{"formula": "OH-terminated monoclinic HfO2(-111) (2.3 terminal and 2.3 bridging OH nm⁻²)", "case": "reaction [C4H9S]* + HfCl4 → Cl* + [C4H9S]HfCl3 at a full inhibitor layer of butanethiol (bound by BuSH + OH* → C4H9S* + H2O; 3.8 per nm²), less one molecule per cell,, lateral cell area 1.31 nm², under 10 Pa of gas", "xc": "transition-state theory on ωB97M-V//r²SCAN+rVV10", "remark": "not checked against measurements; no saddle was found; the adsorbed product is only the whole precursor, with a bridging ligand; the products lie above the transition state; with estimated vibrations", "log10 of the net turnover frequency in s⁻¹ at 150 °C, neglecting competing reactions": -12.7, "log10 of the net turnover frequency in s⁻¹ at 250 °C, neglecting competing reactions": -6.3, "log10 of the net turnover frequency in s⁻¹ at 350 °C, neglecting competing reactions": -1.9}
{"formula": "dried amorphous SiO2 surface exposing strained Si sites (free OH density 1.4 nm⁻²)", "case": "reaction Mo(PhEt)2 → Mo(PhEt)* + PhEt (with further changes of bonds; Mo(PhEt)2 = bis(ethylbenzene)molybdenum), lateral cell area 1.45 nm², under 10 Pa of gas", "xc": "transition-state theory on HSE06-D3(BJ)//r²SCAN+rVV10", "remark": "r2SCAN+rVV10 missed its lab check on sticking probabilities; a lower path may exist; a spin crossing wasn't calculated; one patch of a glass that a learned potential made; other bonds change too; the path was followed in a higher electronic state; the saddle may be that of another motion; the slab has a lower form", "log10 of the net turnover frequency in s⁻¹ at 150 °C, neglecting competing reactions": -4.7, "log10 of the net turnover frequency in s⁻¹ at 250 °C, neglecting competing reactions": -4.1, "log10 of the net turnover frequency in s⁻¹ at 350 °C, neglecting competing reactions": -3.6, "log10 of the net turnover frequency in s⁻¹ at 450 °C, neglecting competing reactions": -3.2}
{"formula": "bare TiSi2 (C54) (001)", "case": "reaction Ru(C6H6)(chd) → Ru(C6H6)* + chd* (Ru(C6H6)(chd) = (benzene)(1,3-cyclohexadiene)ruthenium), lateral cell area 1.57 nm², under 10 Pa of gas", "xc": "transition-state theory on rev-vdW-DF2//r²SCAN+rVV10", "remark": "this method missed its lab check on sticking probabilities; from a constrained structure, not a true saddle; its electronic state is in doubt; other bonds change too; the adsorbed molecule has a nearly broken bond; the slab has a lower form; with estimated vibrations", "log10 of the net turnover frequency in s⁻¹ at 150 °C, neglecting competing reactions": 3.6, "log10 of the net turnover frequency in s⁻¹ at 250 °C, neglecting competing reactions": 4.1, "log10 of the net turnover frequency in s⁻¹ at 350 °C, neglecting competing reactions": 4.1, "log10 of the net turnover frequency in s⁻¹ at 450 °C, neglecting competing reactions": 4.1}
{"formula": "hydroxylated hexagonal La2O3(0001) (10.0 OH/nm²)", "case": "reaction O-H* + Ru(dmbd)(CO)3 → O-Ru(CO)3(dmbd·H)* (Ru(dmbd)(CO)3 = tricarbonyl(2,3-dimethylbutadiene)ruthenium), lateral cell area 1.20 nm², under 10 Pa of gas", "xc": "transition-state theory on r²SCAN+rVV10", "remark": "this method missed its lab check on sticking probabilities; a lower path may exist; other bonds change too; the product can fall back, so it assumes a further step that takes 1 s; the slab has a lower form; the surface has many forms, and lower ones may exist; with estimated vibrations", "log10 of the net turnover frequency in s⁻¹ at 150 °C, neglecting competing reactions": -21.6, "log10 of the net turnover frequency in s⁻¹ at 250 °C, neglecting competing reactions": -20.6, "log10 of the net turnover frequency in s⁻¹ at 350 °C, neglecting competing reactions": -20.0, "log10 of the net turnover frequency in s⁻¹ at 450 °C, neglecting competing reactions": -19.5}
{"formula": "disordered RuO2 layer on Ru(0001), with 3.8 OH per nm² (a model of ruthenium's native oxide)", "case": "reaction C6H6N* + H2 → aniline + H* at a full inhibitor layer of aniline (bound by aniline + OH* → C6H6N* + H2O; 3.8 per nm²), lateral cell area 1.57 nm², under 10 Pa of gas", "xc": "transition-state theory on optB88-vdW//r²SCAN+rVV10", "remark": "r2SCAN+rVV10 missed its lab check on layers' densities and losses; its electronic state is in doubt; one patch of a glass that a learned potential made", "log10 of the net turnover frequency in s⁻¹ at 150 °C, neglecting competing reactions": -5.1, "log10 of the net turnover frequency in s⁻¹ at 250 °C, neglecting competing reactions": -3.5, "log10 of the net turnover frequency in s⁻¹ at 350 °C, neglecting competing reactions": -2.6, "log10 of the net turnover frequency in s⁻¹ at 450 °C, neglecting competing reactions": -1.9}
{"formula": "clean (111) facet of Cu", "case": "reaction Hf(NMe2)4 → Hf(NMe2)3* + NMe2* (Hf(NMe2)4 = tetrakis(dimethylamido)hafnium) at a full inhibitor layer of isopropanol (bound by iPrOH → C3H7O* + ½ H2; 3.4 per nm²), less one molecule per cell,, lateral cell area 1.48 nm², under 10 Pa of gas", "xc": "transition-state theory on optB88-vdW//r²SCAN+rVV10", "remark": "not checked against measurements; an unconfirmed saddle; the inhibitors move aside, over an unknown barrier; the product can fall back, so it assumes a further step that takes 1 s; with estimated vibrations", "log10 of the net turnover frequency in s⁻¹ at 150 °C, neglecting competing reactions": -22.9, "log10 of the net turnover frequency in s⁻¹ at 250 °C, neglecting competing reactions": -22.1, "log10 of the net turnover frequency in s⁻¹ at 350 °C, neglecting competing reactions": -21.5}
{"formula": "clean (110) facet of W", "case": "reaction HfCp(OMe)3 → C8H13HfO3* + H* (by C-H scission; HfCp(OMe)3 = (cyclopentadienyl)trimethoxohafnium) at a full inhibitor layer of butanethiol (bound by BuSH → C4H9S* + ½ H2; 6.1 per nm²), less one molecule per cell,, lateral cell area 1.48 nm², under 10 Pa of gas", "xc": "transition-state theory on rev-vdW-DF2//r²SCAN+rVV10", "remark": "not checked against measurements; an unconfirmed saddle; assumes that the H is carried off; the inhibitors move aside, over an unknown barrier; the reference layer relaxed to a lower form; with estimated vibrations", "log10 of the net turnover frequency in s⁻¹ at 150 °C, neglecting competing reactions": -24.5, "log10 of the net turnover frequency in s⁻¹ at 250 °C, neglecting competing reactions": -21.3, "log10 of the net turnover frequency in s⁻¹ at 350 °C, neglecting competing reactions": -19.0}
{"formula": "pristine (100) surface of TiN", "case": "reaction C2H5S2* → C2H4S + S* + H* at a full inhibitor layer of 1,2-ethanedithiol (bound by ethanedithiol → C2H5S2* + ½ H2; 3.4 per nm²), slab cell with a surface area of 1.78 nm²", "xc": "transition-state theory on r²SCAN+rVV10", "remark": "this method missed its lab check on layers' densities and losses; faster ways of decomposing weren't searched; with estimated vibrations", "log10 of the net turnover frequency in s⁻¹ at 150 °C, neglecting competing reactions": -13.3, "log10 of the net turnover frequency in s⁻¹ at 250 °C, neglecting competing reactions": -7.8, "log10 of the net turnover frequency in s⁻¹ at 350 °C, neglecting competing reactions": -4.1, "log10 of the net turnover frequency in s⁻¹ at 450 °C, neglecting competing reactions": -1.5}
{"formula": "hydroxylated monoclinic ZrO2(-111), with 4.5 bridging OH per nm², carrying the product of O-H* + Mo(NtBu)2(NMe2)2 → O-Mo(NtBu)2(NMe2)* + HNMe2", "case": "reaction Mo(NtBu)2(NMe2)* + H2 → MoH(NtBu)2* + HNMe2, lateral cell area 1.33 nm², under 10 Pa of gas", "xc": "transition-state theory on optB88-vdW//r²SCAN+rVV10", "remark": "not checked against measurements", "log10 of the net turnover frequency in s⁻¹ at 150 °C, neglecting competing reactions": -17.3, "log10 of the net turnover frequency in s⁻¹ at 250 °C, neglecting competing reactions": -13.5, "log10 of the net turnover frequency in s⁻¹ at 350 °C, neglecting competing reactions": -10.9, "log10 of the net turnover frequency in s⁻¹ at 450 °C, neglecting competing reactions": -9.0}
{"formula": "amorphous Ta2O5 with 4.7 OH per nm², carrying the product of O-H* + Ru(acac)2(CO)2 → O-Ru(acac)(CO)2* + Hacac", "case": "reaction Ru(acac)(CO)2* + H2 → RuH(CO)2* + Hacac, lateral cell area 1.27 nm², under 10 Pa of gas", "xc": "transition-state theory on r²SCAN+rVV10", "remark": "not checked against measurements; a lower path may exist; one patch of a glass that a learned potential made; the precursor's own reaction is doubtful; the reference surface relaxed to a lower form; the slab has a lower form", "log10 of the net turnover frequency in s⁻¹ at 150 °C, neglecting competing reactions": -16.5, "log10 of the net turnover frequency in s⁻¹ at 250 °C, neglecting competing reactions": -12.8, "log10 of the net turnover frequency in s⁻¹ at 350 °C, neglecting competing reactions": -10.2, "log10 of the net turnover frequency in s⁻¹ at 450 °C, neglecting competing reactions": -8.3}
{"formula": "a-Al2O3 slab with 7.2 surface OH per nm²", "case": "reaction O-[C8H11O2Si]* + MoCl5 → O-MoCl4* + [C8H11O2Si]Cl at a full inhibitor layer of trimethoxy(phenyl)silane (bound by SiPh(OMe)3 + H* → SiC8H11O2* + CH4O; 1.8 per nm²), less one molecule per cell,, lateral cell area 1.11 nm², under 10 Pa of gas", "xc": "transition-state theory on HSE06-D3(BJ)//r²SCAN+rVV10", "remark": "not checked against measurements; an unconfirmed saddle; one patch of a glass that a learned potential made; the slab has a lower form; with estimated vibrations", "log10 of the net turnover frequency in s⁻¹ at 250 °C, neglecting competing reactions": 0.1, "log10 of the net turnover frequency in s⁻¹ at 400 °C, neglecting competing reactions": 2.1, "log10 of the net turnover frequency in s⁻¹ at 550 °C, neglecting competing reactions": 1.6}
{"formula": "Cu2O(100) with 5.6 bridging OH per nm² (a model of copper's native oxide), carrying the product of O-H* + Ru(acac)2(CO)2 → O-Ru(acac)(CO)2* + Hacac", "case": "reaction Ru(acac)(CO)2* + H2 → RuH(CO)2* + Hacac, 1.43 nm² cell, gas at 10 Pa", "xc": "transition-state theory on HSE06-D3(BJ)//r²SCAN+rVV10", "remark": "not checked against measurements; a lower path may exist; the precursor's own reaction is doubtful; the reference surface relaxed to a lower form; the surface rearranged as it relaxed", "log10 of the net turnover frequency in s⁻¹ at 150 °C, neglecting competing reactions": -3.7, "log10 of the net turnover frequency in s⁻¹ at 250 °C, neglecting competing reactions": -2.3, "log10 of the net turnover frequency in s⁻¹ at 350 °C, neglecting competing reactions": -1.6, "log10 of the net turnover frequency in s⁻¹ at 450 °C, neglecting competing reactions": -1.1}